Computed values

With r2SCAN, we obtain for hexagonal YNi3B2 (space group P6/mmm) a shear modulus of 96 GPa and a Young's modulus of 249 GPa.

Calculations on TlScSiSeS3 (space group P21) with r2SCAN yield a shear modulus of 16 GPa and a Young's modulus of 41 GPa.